Calculated properties

| Crystal | Symmetry | System | Theory | Remark | Result |
|---|---|---|---|---|---|
| L10 VIr | - | aluminum substituting for vanadium, 1/16 substitution | r2SCAN | - | substitution energy -0.6 eV |
| Sc4AuGa3 | Pmm2 | neutral native scandium interstitial, supercell size: 32 atoms, reference: pure elements | PET-OMat-S (machine-learned potential) | - | formation energy 2.7 eV |
| Ta3Cr | P4/mmm | (110) slab, 4.5 Å thick layer | r2SCAN | doubtful | density of states within about 0.2 eV of the Fermi level 1.426 states/eV per atom |
| Ba3WO6 | P2_1/c | nitrogen substituting for oxygen (site 1 of 3), 8.33% N doping | r2SCAN50 | - | theoretical widest gap near the Fermi level 5.917 eV; theoretical gap between filled and empty levels 5.917 eV; net spin moment of the cell 1 μB; largest spin moment on one atom 0.611 μB |
| Cd2ZnS3 | Cm | - | DD-PBE0 | - | theoretical widest gap near the Fermi level 2.648 eV; theoretical gap between filled and empty levels 2.648 eV |
| Mg3YSc3 | P6_3/m | (0001) slab, 7.8 Å thick layer | PET-OMAD-S (machine-learned potential) | - | surface energy 1.0 J/m² |
| Zr6VGa2 | P-62m | - | WC | - | density of states within about 0.2 eV of the Fermi level 1.018 states/eV per atom |
| HfNbMn2 | Fm-3m | (110) slab, 8.7 Å thick layer | mBEEF | - | work function 4.4 eV |
| BaBi2O6 | Fddd | molybdenum substituting for bismuth, 1/8 substitution | PET-OMAD-S (machine-learned potential) | - | substitution energy -4.8 eV |
| HfN | - | (11-20)-oriented film, thickness ~8 Å, Mo replacing the outermost Hf atoms | HSE12 | - | work function 4.3 eV |
| CoAgAl2 | I-4m2 | - | LDA | - | theoretical band gap 0.0 eV |
| Au5CuBi4 | - | (110)-oriented film, thickness ~12 Å, As replacing the outermost Bi atoms | N12 | - | density of states within about 0.2 eV of the Fermi level 0.493 states/eV per atom |